Calculated properties

When gaseous HfI (name: hafnium monoiodide) is calculated with ωB97X-D3(BJ), the vibrational zero-point energy is 0.013 eV and the harm. freq. is 213 1/cm.
We ran r²SCAN+rVV10 on butanal adsorbed on hydroxylated (-111) surface of monoclinic ZrO2, with 4.5 bridging OH groups per nm² (1.33 nm² supercell) (remark: includes a rearrangement of the surface) and found that its closest approach of the molecule's O to any surface Zr atom is 2.36 angstrom and its Q_Bader(adsorbate) is -0.01 e.
When a free-standing 1.78 nm thick (0001) film of Co (P63/mmc) (9 atomic layers, 300 K, current along [1-100]) is calculated with RPBE on rescaled PBEsol geometries (remark: not checked against measurements), the ballistic electrical conductance per unit transverse length is 25.1 G₀/nm, the ballistic conductance normalised to cross-sectional area is 1.06 ×10¹⁵ S/m², the ratio of ballistic conductance per cross-sectional area to that of the bulk is 1.03, the ratio of electrical conductivity to that of the bulk for a common constant relaxation time is 1.07 and the ratio of majority-spin to total ballistic conductance is 44 %.
We ran PBEsol on AlN (wurtzite), Sc content 16.7% of cation sites (film orientation (0001), -1% biaxial strain, single quasi-random Al40Sc8N48 supercell, lowest unconstrained path located for switching 48 formula units) (remark: not checked against measurements) and found that its switching barrier E_b is 81.5 meV per formula unit.
When electron-impact ion-pair formation from gas-phase CFCl2I giving CFCl2⁺ and I⁻ is calculated with ωB97M-V//ωB97X-D3(BJ) (remark: not checked against measurements), the thermochemical threshold E_th(0 K) is 6.98 eV.
When the reaction Co(CO)2(NO)(N2)(g) + e⁻ → Co(CO)2(N2)⁺(g) + NO(g) + 2e⁻ is calculated with B2GP-PLYP-D3(BJ)//ωB97X-D3(BJ) (remark: not checked against measurements), the thermochemical threshold E_th(0 K) is 8.40 eV.
When bilayer SnS2 in the antiparallel AbC CbA configuration (ε_xx = ε_yy = -4%, atomic planes listed from the bottom, A/B/C for anions and a/b/c for cations) is calculated with r²SCAN+rVV10 (remark: not checked against measurements), the E − E(AbC AcB) is 62.43 meV per unit cell and the vdW gap d_vdW (atomic plane to atomic plane) is 3.735 angstrom.
We ran harmonic free energies on RPBE//rev-vdW-DF2 on a layer of atomically adsorbed chlorine on the (131) face of C54 TiSi2 terminated by Si and Ti (indexed with a < b < c) (surface cell area 1.11 nm²) (remark: not checked against measurements; rough, and ignores reactions) and found that its equilibrium coverage at 200 °C and 10 Pa Cl2 is 9.0 per nm².